Simulation summary

## Mg-doped GaAlAs<sub>2</sub> (P-4m2, 6.25% of Al sites substituted, 6.8×10²⁰ cm⁻³), ordered alloy, periodic array of neutral dopants, at the undoped r2SCAN lattice, no spin-orbit coupling
HSE06 on r²SCAN geometries results
remark: not checked against measurements
conduction valley offset ΔE<sub>Γ</sub> from the band edge (undoped host): 0.051 eV
shift of the Γ-point conduction band valley relative to E<sub>C</sub> after doping: -0.001 eV
conduction valley energy at k = 0.94·M (from Γ) relative to the CBM in the undoped host: 0.254 eV
change upon doping in the energy offset from the CBM of the conduction valley at fractional position 0.94 on the path from Γ to M: 0.017 eV

## diamond-cubic Ge (Fd-3m) with 3.12% of its atoms replaced by S (1.4×10²¹ cm⁻³), periodic array of neutral dopants, at the undoped r2SCAN lattice, no spin-orbit coupling, conduction band edge taken at L
LAK on r²SCAN geometries results
remark: not checked against measurements; its carriers are neither clearly free nor bound
conduction valley offset ΔE<sub>Γ</sub> from the band edge (undoped host): 0.032 eV
E<sub>c</sub>(0.81 ΓX) − E<sub>CBM</sub> in the undoped host: 0.301 eV